Calculated properties

r²SCAN run on Sr3Ag2In9 (Immm) finished: resistivity times mean free path along worst axis = 54.7 ×10⁻¹⁶ Ω m²
r²SCAN run on W2Ga2Al7 (C2/m) finished: resistivity times mean free path along worst axis = 37.7 ×10⁻¹⁶ Ω m²
r²SCAN run on ScHf4N5 (I4/m) finished: resistivity times mean free path along worst axis = 9.03 ×10⁻¹⁶ Ω m²
r²SCAN run on ZrZnGe (P4/nmm) finished: resistivity times mean free path along worst axis = 28.6 ×10⁻¹⁶ Ω m²
r²SCAN run on Sc6CuAs2 (P-62m) finished: resistivity times mean free path along worst axis = 52.9 ×10⁻¹⁶ Ω m², spin polarisation of current = 43 %
r²SCAN run on ZrVCo (Amm2) finished: resistivity times mean free path along worst axis = 45.4 ×10⁻¹⁶ Ω m²
r²SCAN run on Li6Au5Cd (Immm) finished: resistivity times mean free path along worst axis = 13.1 ×10⁻¹⁶ Ω m²
r²SCAN run on GeTaS2 (P63/mmc) finished: resistivity times mean free path along worst axis = 48.7 ×10⁻¹⁶ Ω m²
r²SCAN run on ZrNb2Ru5B2 (Cmmm) finished: resistivity times mean free path along worst axis = 55.2 ×10⁻¹⁶ Ω m²
r²SCAN run on NbV2S (Cmcm) finished: resistivity times mean free path along worst axis = 11.8 ×10⁻¹⁶ Ω m²
r2SCAN+U run on Ag3Ni3PtO8 (C2/m) finished: resistivity times mean free path along worst axis = 50.8 ×10⁻¹⁶ Ω m², spin polarisation of current = 100 %
r²SCAN run on Ca3PdSn3Ge2 (P-62m) finished: resistivity times mean free path along worst axis = 26.4 ×10⁻¹⁶ Ω m²
r²SCAN run on Sr2Pt4Zn3Sn (P-4m2) finished: resistivity times mean free path along worst axis = 31.7 ×10⁻¹⁶ Ω m²
r²SCAN run on Ba3Ag4Au2 (C2/m) finished: resistivity times mean free path along worst axis = 38.3 ×10⁻¹⁶ Ω m²
r²SCAN run on V3Mo2Cr (Cmmm) finished: resistivity times mean free path along worst axis = 14.2 ×10⁻¹⁶ Ω m²
r²SCAN run on Zr8Cu (I4/mmm) finished: resistivity times mean free path along worst axis = 16.6 ×10⁻¹⁶ Ω m²